DFT results

OsI2Cl8 [C2/m] by r2SCAN+rVV10 => magnitude of the Os spin magnetic moment with spin-orbit coupling 1.44 Bohr magnetons
SnRu4Nb3 [Pmma] by r²SCAN => magnitude of the Ru spin magnetic moment with spin-orbit coupling 0.15 Bohr magnetons, net spin moment μ_S from a spin-orbit calculation 0.63 μB per formula unit